Sn₃PbSe₈ [Cmmm] by SevenNet-0 (machine-learned potential) (remark: doubtful: it relaxed to a cell whose proportions differ from the given one's by over 8%) -> heat of formation -0.15 eV atom⁻¹
scandium aluminate (ScAlO₃) [R3] by SevenNet-0 (machine-learned potential) -> heat of formation -3.20 eV atom⁻¹
AlIn₄As₅ [R3m] by r2SCAN meta-GGA -> heat of formation -0.42 eV atom⁻¹
BiNaSSe [I4₁md] by DFT (PBEsol) -> heat of formation -0.72 eV atom⁻¹
Bi₄OSe₅, two-dimensional structure by DFT (PBEsol) -> heat of formation -0.45 eV atom⁻¹
NiCoMo₂Si₈ [P2/m] by PET-OMat-S (machine-learned potential) -> heat of formation -0.21 eV atom⁻¹
NbSrO₃ [P4/mbm] by MACE-MPA-0 (machine-learned potential) -> heat of formation -2.92 eV atom⁻¹
PbSi₇C₈ [P3m1] by DFT (PBEsol) -> heat of formation 0.06 eV atom⁻¹